Calculated properties

a bilayer of α-In2Se3-type Al2Se3 (fourfold side down) on α-In2Se3-type Al2Se3 (fourfold side up) midway between AcBbA BcCaB and AcBbA CaAbC stacking, sites lettered from the bottom, anions in capitals; rev-vdW-DF2 (remark: not checked against measurements; sensitive to the choice of valence shells); energy difference from the AcBbA BcCaB-stacked bilayer: 14.13 meV per unit cell; vertical distance between the nearest atomic planes of adjacent layers: 3.396 Å